Simulation summary

Task: estimate the hybrid DFT (HSE06) result for interstitial H near the HfO₂/GaN(0001) interface (Ga-polar (0001) GaN/HfO₂ interface #1, site 2.5 Å into GaN, 1-fold coordinated to N at q = +1, 3-fold to Ga at q = -1) (remark: one site in one model; a metastable level; this method missed its lab check).
Answer: vertical CTL from q = 0 to q = -1 with respect to the GaN VBM 3.07 eV, structural relaxation energy after vertical charging, q = 0 to q = -1 1.17 eV, vertical CTL from q = -1 to q = 0 with respect to the GaN VBM 0.96 eV, structural relaxation energy after vertical charging, q = -1 to q = 0 0.94 eV and configuration-coordinate difference ΔQ between the 0 and -1 charge states 2.3 amu^½ Å